At the RPBE//rev-vdW-DF2 level, the dissociation of adsorbed O2 into 2 O adatoms on Ir(211) at a Cp coverage of 1.6 nm⁻² (lateral cell area: 1.82 nm²) (remark: the clean surface's value is doubtful; the clean surface's cell may differ in width) shows a difference in gas-referenced transition-state energy between the covered and clean surfaces (covered − clean) of -0.03 eV.

According to optB88-vdW//rev-vdW-DF2, the reaction Ru(Me-amd)2(CO)2* → Ru(Me-amd)2(CO)* + CO* on Ru(0001) precovered with 12.6 Si per nm² (1.59 nm² cell, Me-amd: N,N'-dimethylacetamidinate) (remark: the same calculation in rev-vdW-DF2 missed its lab check on clean surfaces' barriers; the layer has a lower arrangement that the search missed; the surface itself rearranges; the layer rearranges into a lower form than its reference; the search may have missed a lower arrangement of the layer; the clean surface was searched harder than the layer; DFT didn't follow the whole path; it binds differently on the clean surface) has a difference in gas-referenced transition-state energy between the covered and clean surfaces (covered − clean) of 3.78 eV.

At the rev-vdW-DF2 level, the reaction Ti(N(CH3)2)4* → Ti(N(CH3)2)3* + N(CH3)2* on Si-terminated C54-TiSi2(111) precovered with 7.7 CH3 per nm² (lateral cell area: 1.82 nm²) (remark: this method missed its lab check on clean surfaces' barriers; the barrier may be too high, as the path starts above the reactants' lowest state; the surface itself rearranges; the layer rearranges into a higher form than its reference, and a lower one may exist; the clean surface was searched harder than the layer; it binds differently on the clean surface) shows a difference in gas-referenced transition-state energy between the covered and clean surfaces (covered − clean) of 3.30 eV.

According to rev-vdW-DF2, the reaction Rh(acac)3* + O* → Rh(CH3C(O)CHC(CH2)O)(acac)2* + OH* on Rh(211) precovered with 5.6 O per nm² (1.78 nm² cell, acac: acetylacetonate) (remark: this method missed its lab check on clean surfaces' barriers; the clean surface's cell may differ in width) has a difference in gas-referenced transition-state energy between the covered and clean surfaces (covered − clean) of 2.16 eV.

At the optB88-vdW//rev-vdW-DF2 level, the reaction Ni(CH2CHCH2)(Cp)* → Ni(Cp)* + CH2CHCH2* on Ni/Si-terminated NiSi(111) precovered with 1.7 CH2CHCH2 per nm² (lateral cell area: 1.16 nm²) (remark: the same calculation in rev-vdW-DF2 missed its lab check on clean surfaces' barriers; only an estimate, as no saddle converged; it binds differently on the clean surface) shows a difference in gas-referenced transition-state energy between the covered and clean surfaces (covered − clean) of -0.05 eV.

At the rev-vdW-DF2 level, CH3CH2I(ads) → CH2CH2I(ads) + H(ads) on Mo(110) at a F precoverage of 10.7 nm⁻² (lateral cell area: 1.12 nm²) (remark: this method missed its lab check on clean surfaces' barriers; the layer has a lower arrangement that the search missed; the barrier may be too high, as the path starts above the reactants' lowest state; the layer rearranges into a higher form than its reference, and a lower one may exist; the clean surface's value is doubtful) shows a difference in gas-referenced transition-state energy between the covered and clean surfaces (covered − clean) of 1.30 eV.